DFT results

crystal  symmetry  case  functional  remark  result
As1 Ru1 Se1  #14  -  r²SCAN  -  softest optical mode frequency at q = 0 (negative if unstable) 120.4 cm^-1
Pd1 Sb3 Zr2  #115  biaxially strained by +3% in the (001) plane  PET-OMat-S (machine-learned potential)  -  softest optical mode frequency at q = 0 (negative if unstable) 56.93 cm^-1
Al1 Hf4 Ni1  #97  -  MACE-MPA-0 (machine-learned potential)  -  softest optical mode frequency at q = 0 (negative if unstable) -30.15 cm^-1
Al1 Cu2 In1 S3 Se1  #1  -  PET-MAD-S 1.6 (machine-learned potential)  -  softest optical mode frequency at q = 0 (negative if unstable) 61.21 cm^-1
Cd1 Pb1 Se2  #156  -  rVV10  -  softest optical mode frequency at q = 0 (negative if unstable) 15.39 cm^-1
Nb2RhSi2  P4/mbm  -  PET-OMat-S (machine-learned potential)  -  softest optical mode frequency at q = 0 (negative if unstable) 122.3 cm^-1
Hf1 Ni2 Ti1 W2  #44  -  GGA-PBEsol  -  softest optical mode frequency at q = 0 (negative if unstable) 31.81 cm^-1
Ba2 Co3 S5  #65  -  r²SCAN  not the ground state  softest optical mode frequency at q = 0 (negative if unstable) -68.69 cm^-1
Al1 F6 Li1 Rb2  #164  biaxially strained by -3% in the (11-20) plane  GGA-PBEsol  -  softest optical mode frequency at q = 0 (negative if unstable) 52.23 cm^-1
delafossite AgInO2  R-3m  -1.2% uniaxial strain along [1-100]  HSE  -  softest optical mode frequency at q = 0 (negative if unstable) 81.22 cm^-1
CS14  R-3m  at 4.5 GPa  r2SCAN+D3(BJ)  -  softest optical mode frequency at q = 0 (negative if unstable) 37.22 cm^-1
YLuPSbO8  I-4m2  on the lattice of YLuPAsO8  r²SCAN  -  softest optical mode frequency at q = 0 (negative if unstable) -66.41 cm^-1; average electronic part of the relative permittivity 3.432; zero-frequency electronic refractive index (directional average) 1.853; refractive index difference n<sub>e</sub> − n<sub>o</sub> 0.097